Calculated properties

Cu2In2SiS6 in Cc | DFT (r2SCAN) | lattice thermal conductivity along a at 300 K by the Boltzmann equation in r2SCAN 1.20 W/(m K) | lattice thermal conductivity along b at 300 K by the Boltzmann equation in r2SCAN 1.09 W/(m K) | lattice thermal conductivity along c at 300 K by the Boltzmann equation in r2SCAN 1.23 W/(m K) | free path beyond which half of the heat is carried at 300 K by the Boltzmann equation in r2SCAN 54.4 nm | mean lattice thermal conductivity with one isotope of each element at 300 K by the Boltzmann equation in r2SCAN 1.19 W/(m K) | share of the heat-carrying phonons' scattering that is by four-phonon collisions at 300 K by the Boltzmann equation in r2SCAN 12.4 %
tetragonal MgCoZn in No. 115 | DFT (r2SCAN) (remark: the magnetic order is undecided) | net moment 0.53 μB/atom
rhombohedral NaSr3RuO6 in No. 167 | DFT (r2SCAN) | bulk modulus 104 GPa
orthorhombic K2LiNbSe4 in No. 70 | r2SCAN+rVV10 | calculated Kane energy of the transition across the least direct gap 0.04 eV
Ruddlesden–Popper SrNd2Al2O7(001) surface | r2SCAN+rVV10 (remark: 4f levels left out) | ionization energy 4.61 eV
hexagonal Mg2ZnBN3 in No. 194 | perturbation theory (r2SCAN) | electronic permittivity, as AMSET was given it 4.4
orthorhombic La2InN in No. 63 | hybrid DFT (HSE06) | density 6.94 g/cm³ | energy above competing phases 49 meV/atom
monoclinic Gd2MoO6 | Boltzmann equation in the hybrid HSE06 | share of the lattice thermal conductivity that is tunnelling between modes at 300 K by the Boltzmann equation in HSE06 23.15 % | mean width of the phonons, as a share of their frequency, in HSE06 at 300 K 2.7 %
rhombohedral Y3ScS6 in No. 146 | DFT (r2SCAN) | lattice thermal conductivity along a at 300 K by the Boltzmann equation in r2SCAN 4.08 W/(m K) | lattice thermal conductivity along b at 300 K by the Boltzmann equation in r2SCAN 4.08 W/(m K) | lattice thermal conductivity along c at 300 K by the Boltzmann equation in r2SCAN 4.95 W/(m K) | free path beyond which half of the heat is carried at 300 K by the Boltzmann equation in r2SCAN 64.0 nm | mean lattice thermal conductivity with one isotope of each element at 300 K by the Boltzmann equation in r2SCAN 4.38 W/(m K) | share of the heat-carrying phonons' scattering that is by four-phonon collisions at 300 K by the Boltzmann equation in r2SCAN 5.0 %
tetragonal Ag2ZnSiTe4 in No. 82 | Boltzmann equation in r2SCAN+rVV10 | share of the lattice thermal conductivity that is tunnelling between modes at 300 K by the Boltzmann equation in r2SCAN 8.30 % | ratio of the best direction's lattice thermal conductivity to the worst's at 300 K by the Boltzmann equation in r2SCAN 1.14 | lattice thermal conductivity in its worst direction at 300 K by the Boltzmann equation in r2SCAN 1.00 W/(m K) | mean width of the phonons, as a share of their frequency, at 300 K by the Boltzmann equation in r2SCAN 3.78 % | mean lattice thermal conductivity at 300 K by the Boltzmann equation in r2SCAN 1.10 W/(m K)
monoclinic BiScSe3 in No. 11 | AMSET without the carriers' screening of phonons (r2SCAN's bands fitted to HSE06's, with spin-orbit coupling) | share of polar phonons in the pure crystal's scattering of electrons at 600 K 97 % | ratio of the best axis's peak power factor with electrons at 600 K by AMSET to the worst axis's at that doping 8.3 | peak power factor with electrons at 600 K by AMSET along the best axis 5.3 μW/(cm K²) | conductivity with 10¹⁹ electrons per cm³ at 600 K by AMSET 21 S/cm | mobility with 10¹⁹ electrons per cm³ at 600 K by AMSET 13 cm²/(V s)
rhombohedral Ba3NiO4(0001) surface in No. 167 | DFT (r2SCAN) (remark: may be polar) | surface energy 0.75 J/m2
rhombohedral LiGdTe2 in No. 166 | DFT (r2SCAN) | energy of formation -1.51 eV/atom
ZnSiAsP in I212121 | r2SCAN+rVV10 | volume 20.0 Å³/atom
SrBe13 in Fm-3c | DFT (r2SCAN) | energy of formation -0.06 eV/atom
tetragonal CuHg2AlTe4 in No. 121, temperature: 300, grain: 50 | r2SCAN+rVV10 | lattice thermal conductivity along c at 300 K by the Boltzmann equation in r2SCAN 0.95 W/(m K) | share of the lattice thermal conductivity in r2SCAN with dispersion forces at 300 K that is left in grains of 50 nm 60 %